DFT results

Calculations on Zr5Si4 (R-3m) with r2SCAN meta-GGA yield a mass per unit volume of 5.168 g cm⁻³, an avg. NN distance r_NN of 2.659 Å, an a-axis lattice constant of 3.961 Å, a unit-cell edge length c of 40.32 Å and a mean distance between the silicon site and the 6 closest atoms of 2.693 Å. As measured, Zr5Si4 (P41212) has a density of 5.682 g/cm³ (X-ray).
With r2SCAN meta-GGA, we obtain for hexagonal CaAl2Bi2 (P6_3/mmc, #194) a mass per unit volume of 5.591 g cm⁻³, an avg. NN distance r_NN of 2.804 Å, an a-axis lattice constant of 4.407 Å, a unit-cell edge length c of 18.08 Å and a mean distance between the aluminum site and the 4 closest atoms of 2.740 Å.
Calculations on CoPtNi2 (P4/mmm) with DFT (PBEsol) yield a mass per unit volume of 13.19 g cm⁻³, an avg. NN distance r_NN of 2.546 Å, an a-axis lattice constant of 3.600 Å, a unit-cell edge length c of 3.609 Å and a mean distance between the cobalt site and the 12 closest atoms of 2.548 Å.
Calculations on tetragonal Ru8Cu (I4/mmm, #139) with DFT (PBEsol) yield a mass per unit volume of 12.17 g cm⁻³, an avg. NN distance r_NN of 2.614 Å, an a-axis lattice constant of 7.978 Å, a unit-cell edge length c of 3.738 Å and a mean distance between the ruthenium site and the 12 closest atoms of 2.651 Å.
With r2SCAN meta-GGA, we obtain for tetragonal Nb3Cr (P4/mmm, #123) a mass per unit volume of 8.393 g cm⁻³, an avg. NN distance r_NN of 2.737 Å, an a-axis lattice constant of 3.172 Å, a unit-cell edge length c of 6.503 Å and a minimum pair distance r_min around Cr sites of 2.703 Å.
Calculations on GaB2 (P6/mmm) with DFT (PBEsol) yield a mass per unit volume of 5.457 g cm⁻³, an avg. NN distance r_NN of 1.997 Å, an a-axis lattice constant of 3.055 Å, a unit-cell edge length c of 3.439 Å and a mean distance between the gallium site and the 12 closest atoms of 2.463 Å.
Calculations on Mn2Rh4NiPd (Cmmm) with DFT (PBEsol) yield a mass per unit volume of 11.01 g cm⁻³, an avg. NN distance r_NN of 2.582 Å, an a-axis lattice constant of 7.301 Å, a lattice parameter b of 7.558 Å, a unit-cell edge length c of 3.752 Å and a mean distance between the manganese site and the 12 closest atoms of 2.636 Å.
With HSE06 hybrid DFT, we obtain for tetragonal ordered MgS0.8Te0.2 (I-4, #82) a mass per unit volume of 2.561 g cm⁻³, an avg. NN distance r_NN of 2.484 Å, an a-axis lattice constant of 9.169 Å, a unit-cell edge length c of 5.821 Å and a mean distance between the magnesium site and the 4 closest atoms of 2.520 Å.
With r2SCAN meta-GGA, we obtain for HfCu4Zn (F-43m) (-0.5% uniaxial strain along [110]) a mass per unit volume of 10.34 g cm⁻³, an avg. NN distance r_NN of 2.546 Å, a shortest Hf nearest-neighbour distance of 2.830 Å, a longest Hf–neighbour distance in the first coordination sphere of 2.965 Å and a mean strain normal to the load axis of 0.139 %.
With r²SCAN+rVV10, we obtain for tetragonal WAsBi (I4/mmm, #139) a mass per unit volume of 11.51 g cm⁻³, an avg. NN distance r_NN of 2.809 Å, an a-axis lattice constant of 3.225 Å, a unit-cell edge length c of 25.97 Å and a mean distance between the arsenic site and the 9 closest atoms of 2.941 Å.
With r2SCAN meta-GGA, we obtain for Lu4SiGeS2 (Cmmm) a mass per unit volume of 8.351 g cm⁻³, an avg. NN distance r_NN of 2.774 Å, an a-axis lattice constant of 7.863 Å, a lattice parameter b of 11.11 Å, a unit-cell edge length c of 3.937 Å and a mean distance between the lutetium site and the 6 closest atoms of 2.780 Å.
With r2SCAN meta-GGA, we obtain for KNaBeGeBr6 (R3) a mass per unit volume of 3.131 g cm⁻³, an avg. NN distance r_NN of 2.466 Å, an a-axis lattice constant of 7.183 Å, a unit-cell edge length c of 22.19 Å and a first-shell ⟨d⟩ at the Br site of 2.300 Å.
Calculations on orthorhombic Sc4SiPS2 (Fmmm, #69) with DFT (PBEsol) yield a mass per unit volume of 3.494 g cm⁻³ and an avg. NN distance r_NN of 2.607 Å.
With DFT (PBEsol), we obtain for tetragonal FePt6Ni (P4/mmm, #123) a mass per unit volume of 18.90 g cm⁻³, an avg. NN distance r_NN of 2.709 Å, an a-axis lattice constant of 3.840 Å, a unit-cell edge length c of 7.655 Å and a mean distance between the nickel site and the 12 closest atoms of 2.715 Å.
Calculations on YGa3 (Pm-3m) (-3% biaxial strain in the (001) plane) with r2SCAN meta-GGA yield a mass per unit volume of 6.768 g cm⁻³, an avg. NN distance r_NN of 2.912 Å, a shortest Ga nearest-neighbour distance of 2.912 Å, a longest Ga–neighbour distance in the first coordination sphere of 2.982 Å and a strain perpendicular to the (001) plane of 1.621 %.
Calculations on Ta4CoFe3 (P4/mmm) with r2SCAN meta-GGA yield a mass per unit volume of 13.73 g cm⁻³, an avg. NN distance r_NN of 2.650 Å, an a-axis lattice constant of 4.330 Å, a unit-cell edge length c of 6.130 Å and a mean distance between the cobalt site and the 8 closest atoms of 2.657 Å.